Calculations on a (10-15) Ru GB with S solute in interstitial void 2 with PET-MAD (a learned potential) yield a segregation energy per defect of -1.37 eV and an excess volume of 0.436 Å. With r2SCAN, we obtain for the S-doped Cu Σ11(332) grain boundary (substitution at the loose site) a segregation energy per defect of -0.471 eV, a boundary energy of 0.537 J/m², an excess volume of 0.760 Å and a specific resistance of 0.4919 fΩ m².